First-principles data

## HfV3N2 in Amm2
r2SCAN+rVV10 results
formation energy: -1.07 eV per atom